Compound, Space group, Functional, Computed electronic band gap [eV], lab value
TeSbI, P3m1, DD-RSH-CAM, 1.23, "TeSbI (phase not stated): optical gap 1.28 eV (in the basal plane, light polarised E perpendicular to c)"